compound, symmetry, system, method, remark, result
wurtzite ZnO, P63mc, "In on Zn's site next to N on O's site, charge 0, C3v symmetry, local vibrational mode: the 2nd highest of 2, 2-fold degenerate", r²SCAN, -, fraction of the mode's kinetic energy localized on the defect's N atom 0.82; fraction of the mode's kinetic energy on a Zn atom 1.93 Å from the defect's N atom (largest fraction among 3 such atoms) 0.02; fraction of the mode's kinetic energy on a Zn atom 1.93 Å from the defect's N atom (2nd largest fraction among 3 such atoms) 0.02; kinetic energy fraction of the mode localised on the 3rd largest contributor of the 3 Zn neighbours at 1.93 Å from the defect N 0.02
beta-Si3N4, "P6_3/m, hexagonal", "Mg atom occupying a Si lattice site adjacent to a Ge atom occupying a Si lattice site, charge -1, Cs symmetry, local vibrational mode: the 2nd highest of 2, mostly of atoms other than the defect's Mg", r²SCAN, -, normalized kinetic energy distribution (KED) weight in the mode for a neighboring N atom 1.92 Å away from the defect's Mg 0.41; normalized kinetic energy distribution (KED) weight in the mode for a neighboring N atom 1.91 Å away from the defect's Mg 0.32; normalized kinetic energy distribution (KED) weight in the mode for a neighboring N atom 1.93 Å away from the defect's Mg 0.03
2H-MoS2, -, "O atom occupying a S lattice site adjacent to an O atom occupying a S lattice site, 2H polytype, at the measured lattice, charge 0, D3h symmetry, local vibrational mode: the 3rd highest of 4, shared by the defect's O and O, 2-fold degenerate", r²SCAN, may lie within the host's longitudinal optical band, fraction of the mode's kinetic energy on one of the two O atoms of the defect 0.42; mode kinetic energy fraction on the second of the defect's two O atoms 0.41; fraction of the mode's kinetic energy on a Mo atom 2.06 Å from the defect's O atom (largest fraction among 3 such atoms) 0.05; fraction of the mode's kinetic energy on a Mo atom 2.06 Å from the defect's O atom (2nd largest fraction among 3 such atoms) 0.05; kinetic energy fraction of the mode localised on the 3rd largest contributor of the 3 Mo neighbours at 2.06 Å from the defect O 0.05
wurtzite GaN, P63mc, "S on N's site next to a vacancy of N, charge +1, C1 symmetry, local vibrational mode: the 2nd highest of 3, in a phonon gap", r²SCAN, -, fraction of the mode's kinetic energy localized on the defect's S atom 0.76; mode KE fraction on one Ga (2.25 Å from defect S) 0.10; mode KE fraction on one Ga (2.28 Å from defect S) 0.05; mode KE fraction on one Ga (2.26 Å from defect S) 0.04; vibration angle of the defect's S atom with respect to the c-axis 63 degrees
zinc-blende AlAs, F-43m, "C on As's site next to O on As's site, charge 0, Cs symmetry, local vibrational mode: the 10th highest of 12 found about its light atoms, mostly of atoms other than the defect's C and O, in a phonon gap", r²SCAN, further local modes may be missing, squared amplitude of the normalized mass-weighted eigenvector on a nearby As atom (smaller value of 2 such atoms) 0.03
α-quartz GeO2, P3121, "vacancy of Ge next to interstitial H, charge -1, C1 symmetry, local vibrational mode: the 4th highest of 5, in a phonon gap", r²SCAN, -, "fraction of the mode's kinetic energy localized on the defect's O atom 0.62; modal KE fraction (O neighbor, 1.47 Å from defect O) 0.20; mode KE fraction on one Ge (1.81 Å from defect O) 0.10; vibration angle of the defect's O atom with respect to the c-axis 60 degrees"
zincblende Si0.5Ge0.5, -, "O interstitial adjacent to a Sb atom occupying a Si lattice site, an ordered alloy, charge -1, Cs symmetry, local vibrational mode: the 6th highest of 8, mostly of atoms other than the defect's O", r²SCAN, -, fraction of the mode's kinetic energy on a Si atom 1.75 Å from the defect's O atom (larger fraction of 2 such atoms) 0.26; mode KE fraction on one Si at 1.75 Å from defect O (lower of 2 values) 0.26; fraction of the mode's kinetic energy on a nearby Ge atom 0.05
HfO2, Pca21, "Si on Hf's site next to Ta on Hf's site, charge +1, C1 symmetry, local vibrational mode: the 3rd highest of 3", r²SCAN, the structure may be metastable in r2SCAN; may lie within the host's longitudinal optical band, fraction of the mode's kinetic energy localized on the defect's Si atom 0.32; normalized kinetic energy distribution (KED) weight in the mode for a neighboring O atom 1.69 Å away from the defect's Si 0.19; normalized kinetic energy distribution (KED) weight in the mode for a neighboring O atom 1.70 Å away from the defect's Si 0.15; normalized kinetic energy distribution (KED) weight in the mode for a neighboring O atom 1.67 Å away from the defect's Si 0.05